r2SCAN gives the (0001) hexagonal ThHg₃ surface [P6₃/mmc] an adsorption energy of whole NH3 in r2SCAN of -1.16 eV. r2SCAN predicts that the (0 1 0) orthorhombic Sc₃InS surface [Pnma] has an adsorption energy of whole NH3 in r2SCAN of -0.98 eV.